bare (010) surface of NiSi (space group Pnma, b < a and b < c), surface Ni atom (bonded to 4 Si, and to S of the adsorbate; 0.2 Å above the adsorbate-free surface's top heavy atom) beside intact adsorbed SO2, 0.89 nm⁻² coverage | PBEsol ΔSCF on r2SCAN+rVV10 geometries (remark: its lab check passed, but had no case like this; the thin slab distorts; the surface is metastable, as it has a lower form) | Ni 2p3/2 binding energy shift relative to the substrate peak -0.54 eV
clean (111) surface of nickel, surface Ni atom (bonded to 9 Ni, and to C of the adsorbate; 0.1 Å above the adsorbate-free surface's top heavy atom; one of 6 alike) beside reacted Mo(CO)6 (split into C5MoO5 (on Ni) and CO (on Ni)), 1.20 nm⁻² coverage | PBEsol ΔSCF on r2SCAN+rVV10 geometries (remark: its lab check passed, but had no case like this; other products may be lower; about the mean of a spin-split line) | Ni 2p3/2 binding energy shift relative to the substrate peak 0.07 eV